First-principles data

Within r2SCAN+U, Mn2PtO6 (space group P321) is found to have a magnetization M of 0.00 μB/atom.
tetragonal BaCa₃S₄ (space group P4/mmm) was studied in r2SCAN+rVV10, where its elastic shear modulus equals 35.8 GPa, its Young's modulus E equals 88.7 GPa, its Poisson's ratio (μ) equals 0.24, its density equals 3.12 g/cm^3, its hydrostatic bulk modulus equals 56.3 GPa and its universal anisotropy index A^U equals 0.54.
tetragonal Zr₄CuAl (space group P4/mcc) was studied in r2SCAN, where its bulk resistivity times mean free path along the axis where the product is largest equals 19.8 ×10⁻¹⁶ Ω m² and its transport spin polarization Pt equals 7 %.
tetragonal Ni₄FeS₄ (space group I-42m) was studied in HSE06, where its computed Eg equals 0.00 eV.